Simulation summary

Formula & Symmetry & Case & Theory & Remark & CBM effective mass [m_e] \\
\hline
B1 LiF & - & under uniaxial strain of +1.6% in the [001] direction, other dimensions fixed & PBEsol & doubtful & 0.88 \\
SnPbHf$_2$O$_6$ & Amm2 & (010)-plane biaxial strain: +1% & PBE & - & 0.36 \\
V$_2$O$_5$ & - & freestanding sheet, uniaxial ε = -1.2% along the shortest lattice translation & PBE & - & 2.50 \\
β-NaS & P6$_3$/mmc & - & PBEsol & - & 0.44 \\
WMoO$_6$ & P2$_1$ & -2.25% [010] uniaxial strain & SCAN & doubtful & 0.66 \\
Pb$_2$HfTiO$_6$ & Fm$\bar{3}$m & (001)-plane biaxial strain: -1% & LDA & doubtful & 0.73 \\
YAl$_5$N$_6$ & P$\bar{3}$m1 & - & rSCAN & - & 0.57 \\
YTlO$_3$ & R32 & - & r2SCAN+D3(BJ) & - & 0.29 \\